With DD-PBE0 on HSE06 geometries, we obtain for strontium incorporated on the aluminum sublattice in wurtzite aluminum nitride (P6_3mc) (charge 0, spin 1/2, about Cs symmetry, nucleus: N with 3 Al at 1.90 to 1.93 Å and 1 Sr at 2.28 Å, with the most spin) an isotropic ¹⁴N hyperfine coupling a of 24.6 MHz, an axial ¹⁴N hyperfine coupling b (A∥ = a + 2b) of 36.1 MHz, a quadrupole coupling eQVzz/h of ¹⁴N of 4.87 MHz and a net spin on the atom (in its Voronoi cell) of 0.751 electrons.